Simulation summary

Calculations on Ge3Si (P3m1, trigonal) (-4.5% (0001) biaxial strain) with GFN1-xTB (tight binding) yield an average volume per atom of 22 Å^3/atom.